Calculated properties

According to LDA, ZnGa2SiO6 in P-6m2 (at 4 GPa) has a computed energy band gap of 0.0 eV.
At the PET-OMat-S (machine-learned potential) level, rhombohedral W₄V₉ in R3̄m shows an elastic stiffness coefficient c44 of 74.40 GPa, a Hill-averaged Poisson ratio of 0.338, a longitudinal acoustic velocity (polycrystalline average) of 5.481 km/s, a transverse wave speed c_T in a polycrystalline solid of 2.709 km/s and a Debye temperature (elastic) of 372.7 K.
According to r2SCAN, monoclinic GaScLa₂O₆ in C2/m has a m_h* (harmonic average over directions) of 1.258 mₑ.
According to PBEsol, hexagonal Mn₃N in P6₃22 (+1.6% biaxial strain parallel to (101̄0)) (remark: doubtful) has a net spin moment of 0.6 μB/atom.
At the PET-OMat-S (machine-learned potential) level, Zn2GeSiAs4 in P1 shows a lowest zone-centre optic mode frequency (negative when imaginary) of 45.87 cm⁻¹.
At the r2SCAN+rVV10 level, V2MoS4Se2 in P-6m2 shows a net spin moment of 0.2 μB/atom.
At the PBEsol level, monoclinic Zn₂HgCdS₄ in Pm shows an electron effective mass of 0.11 mₑ.
According to PET-OMAD-S (machine-learned potential), Y3Sc3Al2N8 in R3m (-1.5% uniaxial strain along [1-100]) has an E_strain of 2.424 meV atom⁻¹ and a uniaxial stress σ (positive in tension) of -4.525 GPa.
At the PBEsol level, rhombohedral In₃VO₆ in R3 (spin polarization neglected) (remark: doubtful) shows an energy difference E − E_FM (reference initialized as FM) of 415.7 meV per V atom.
According to PBEsol, trigonal ordered Ga₀.₅Al₀.₅P in P3m1 (-1% biaxial strain parallel to (0001)) (remark: without LO-TO splitting) has an ω_max(Γ) of 445 cm⁻¹.
At the PBEsol level, rhombohedral AsGaCl₆ in R3̄ shows an electron effective mass of 1.10 mₑ.
According to r2SCAN, MgLa4Ag2Zn in R-3m has a unit-cell parameter a of 5.439 Å, a c lattice constant of 26.53 Å, a D_calc of 6.310 g/cm³, an average distance from each atom to its closest neighbor of 3.205 Å, a shortest center-to-vertex distance in the Mg coordination polyhedron of 3.404 Å and a maximum distance from Mg to its first-shell neighbors of 3.674 Å.
At the r2SCAN level, monoclinic SnMgCu₂S₂Se₂ in C2 shows a D_calc of 4.598 g/cm³, an average distance from each atom to its closest neighbor of 2.369 Å, a unit-cell parameter a of 12.45 Å, a b of 5.649 Å, a c lattice constant of 5.663 Å and a lattice parameter β (conventional cell) of 116.8 °.
At the HSE06 level, orthorhombic Al₂STe₂ in Imm2 shows a V/N of 30 Å³ per atom.
According to r2SCAN, rhombohedral AlCdSbSe in R3m has a bulk modulus B_0 of 53 GPa.
At the mBJ level, tetragonal Lu₂Pb₂O₅ in P4/mmm (keeping the Ba₂Lu₂O₅ lattice) shows a m_h* (harmonic average over directions) of 1.060 mₑ.